First-principles data

amorphous InGaZnO4 generated with a cooling rate of 3 K/ps, O atom (bonded to 1 In, 1 Ga and 1 Zn at 1.85 to 2.19 Å), defect-free, quenched sample 8; HSE06 on r2SCAN geometries (remark: such values missed their lab check; a learned potential made the glass); nuclear quadrupole coupling constant C_Q of ¹⁷O: 5.66 MHz